Task: estimate the r²SCAN+rVV10 result for Cl2 Hf1 I2 in P2/c, monoclinic.
Answer: average partial charge on hafnium by Bader partitioning 2.26 e, average partial charge on iodine by Bader partitioning -0.46 e and average partial charge on chlorine by Bader partitioning -0.67 e